First-principles data

Within BEEF-vdW on rev-vdW-DF2 geometries, an ordered monolayer of the alkyne C8H6 (R-C≡CH → RCC* + ½ H2, R = phenyl) on bare Ir(111) substrate (packing density 3.93 molecules/nm², 2 per supercell) (remark: not checked against measurements) is found to have a work function of the bare surface of 5.72 eV.
Within rev-vdW-DF2, an ordered monolayer of the sulfonic acid C8H18O3S (R-SO3H → RSO3* + ½ H2, R = octyl) on bare Al(111) substrate (packing density 4.15 molecules/nm², 2 per supercell) (remark: not checked against measurements) is found to have a work function of the bare surface of 4.23 eV.